Calculated properties

- MoAs2 (C2/m): DFT-PBE mean distance from the Mo site to its 11 nearest neighbours 2.812 Å